First-principles data

At the HSE level, Ga2O3 (space group Pnma) (remark: doubtful: the cells may differ in a second way, such as a distortion that only some of them made, so their differences needn't come from the stated change) shows a calculated smallest direct gap of 3.539 eV. Experiment gives Ga2O3 (β, C2/m) a smallest direct gap of 4.9 eV (ARPES). At the DD-r²SCANH level, SO2Cl2 (space group Fdd2) shows a calculated smallest direct gap of 8.011 eV.